DFT results

According to PBE0, a substitutional Ir impurity at the Li site (Ir_Li) in antifluorite lithium oxide (1 in 32) has a net spin moment of the cell of 2 μB and a largest spin moment on one atom of 1.473 μB.
At the r2SCAN+rVV10 level, a neutral Mn vacancy (10-fold site) in BaSr2Mn2Si4O14 (C2) (46-atom cell) shows a net spin moment of the cell of 9 μB and a largest spin moment on one atom of 2.611 μB.
At the GGA-PBEsol level, Se substituting for Cl in Cs2TlRhCl6 (Fm-3m) (1 in 24) shows a net spin moment of the cell of 1 μB and a largest spin moment on one atom of 0.365 μB.
According to r²SCAN, a substitutional N impurity at the O site (N_O) (2-fold site) in GdSeO3Cl (Pnma) (1 in 12) has a net spin moment of the cell of 29 μB and a largest spin moment on one atom of 6.932 μB.
At the GGA-PBEsol level, a substitutional Cu impurity at the Zn site (Cu_Zn) (site 1 of 2) in ordered Cd0.4Zn0.6O (Imm2) (1 in 9) shows a net spin moment of the cell of 1.042 μB and a largest spin moment on one atom of 0.560 μB.
According to GGA-PBEsol, K substituting for Ba in BaCuP2O7 (P-1) (1 in 4) has a net spin moment of the cell of 3 μB and a largest spin moment on one atom of 0.517 μB.
At the r²SCAN level, a substitutional Bi impurity at the S site (Bi_S) (4-fold site) in silver aluminum sulfide (P3m1) (12.5% Bi) (remark: doubtful) shows a net spin moment of the cell of 0.375 μB and a largest spin moment on one atom of 0.107 μB.
At the PBEsol+SOC level, the neutral Cr vacancy (V_Cr) in CrBiF6 (R-3) (32-atom cell) shows a net spin moment of the cell of 5.993 μB, a largest spin moment on one atom of 2.253 μB and a largest orbital moment on one atom, in size of 0.088 μB.
According to HSE, a substitutional S impurity at the O site (S_O) (site 8 of 9) in Ru7Ba2O18 (P-1) (1 in 18) (remark: doubtful) has a net spin moment of the cell of 2 μB and a largest spin moment on one atom of 1.992 μB.
According to GGA-PBEsol, the neutral Sn vacancy (V_Sn) in SnNi4U (F-43m) (24-atom cell) (remark: doubtful) has a net spin moment of the cell of 0.489 μB.
According to r²SCAN, Zn3Mn3Ba3Se8S (P1) (middle pair) (remark: not the ground state) has a net spin moment of the cell of 30 μB, a largest spin moment on one atom of 4.604 μB and an interaction energy of the pair (negative for attraction) of -0.001 eV.
At the LDA level, a neutral H interstitial (H_i) in Cs2SiH6 (Fm-3m) (36-atom cell) shows a net spin moment of the cell of 0.926 μB and a largest spin moment on one atom of 0.095 μB.
According to r2SCAN+D3(BJ), a neutral P interstitial (P_i) in aluminum thiophosphate (C2/m) (48-atom cell) has a net spin moment of the cell of 1 μB.
According to AM05, a substitutional Ge impurity at the vanadium site (Ge_V) in scheelite-type yttrium orthovanadate (12.5% Ge) has a net spin moment of the cell of 0.987 μB and a largest spin moment on one atom of 0.124 μB.
According to vdW-DF, a substitutional As impurity at the S site (As_S) in ScKS2 (R-3m) (1 in 14) has a net spin moment of the cell of 0.993 μB and a largest spin moment on one atom of 0.507 μB.
At the r²SCAN level, a substitutional P impurity at the O site (P_O) in FeLiC2O6 (R-3) (1 in 24) (remark: not the ground state) shows a net spin moment of the cell of 17 μB and a largest spin moment on one atom of 4.052 μB.
According to PBEsol+SOC, a substitutional Gd impurity at the W site (Gd_W) in W2Ba3O9 (R-3c) (1 in 4) has a net spin moment of the cell of 3.958 μB, a largest spin moment on one atom of 6.687 μB and a largest orbital moment on one atom, in size of 0.006 μB.
At the SCAN+rVV10 level, a substitutional Mn impurity at the Hf site (Mn_Hf) in cubic hafnium(IV) nitride (I-43d) (16.7% Mn) shows a net spin moment of the cell of 3 μB and a largest spin moment on one atom of 2.698 μB.
At the OFR2 level, a neutral Al vacancy (site 1 of 2) in In3GaAl2As6 (Cm) (36-atom cell) (remark: doubtful: the moment doesn't fit the electron count, so bands are partly filled on this k-mesh) shows a net spin moment of the cell of 1.333 μB and a largest spin moment on one atom of 0.215 μB.
At the HLE17 level, a substitutional Tl impurity at the Hg site (Tl_Hg) in ordered Cd0.5Hg0.5Te (P3m1) (1 in 9) (remark: doubtful: the moment doesn't fit the electron count, so bands are partly filled on this k-mesh) shows a net spin moment of the cell of 0.500 μB and a largest spin moment on one atom of 0.080 μB.
At the HSE level, a substitutional Cu impurity at the Rh site (Cu_Rh) in Pd13Rh2 (P-1) (1 in 4) (remark: doubtful) shows a net spin moment of the cell of 15.69 μB and a largest spin moment on one atom of 1.637 μB.
At the rVV10 level, a substitutional Cl impurity at the Se site (Cl_Se) (site 1 of 7) in Sn3ZrSSe7 (P1) (1 in 14) (remark: doubtful) shows a net spin moment of the cell of 0.253 μB and a largest spin moment on one atom of 0.026 μB.
At the r²SCAN level, a substitutional N impurity at the O site (N_O) in sodium sulfite (P-3) (1 in 18) shows a net spin moment of the cell of 1 μB and a largest spin moment on one atom of 0.249 μB.
According to r2SCAN+D3(BJ)-ATM, a substitutional Ag impurity at the Zn site (Ag_Zn) in hexagonal zinc metatitanate (1 in 8) has a net spin moment of the cell of 1 μB and a largest spin moment on one atom of 0.449 μB.